crystal & case & theory & remark & result \\
\hline
elementary step Al(N(CH$_3$)$_2$)3F* → Al(N(CH$_3$)$_2$)2F* + N(CH$_3$)$_2$* over the Al-terminated (110) surface of Al$_3$Ta & - & harmonic transition-state theory on RPBE//rev-vdW-DF2 & the barrier may be too low, as DFT didn't follow the whole path & log10 k$_{fwd}$ (s⁻¹) at 200 °C 11.0; log10 k$_{fwd}$ (s⁻¹) at 300 °C 11.4; log10 k$_{fwd}$ (s⁻¹) at 400 °C 11.6; log10 k$_b$ (s⁻¹ per site, unit coverages) at 300 °C 0.0 \\
the aqueous cleavage of the Si-N bond of Si(NHSiH3)2F-NHSiH3 (a cluster model of silicon nitride) by H3PO4 & 3 further explicit waters, etchant at 1 mol/L, associative path & ωB97M-V/C-PCM//B3LYP-D4 & this method missed its lab check & G(TS3, Si-N breaking) − ΣG(isolated reactants) at 25 °C 12.4 kJ mol⁻¹; free energy of the product complex with respect to the isolated reactants at 25 °C -26.3 kJ mol⁻¹ \\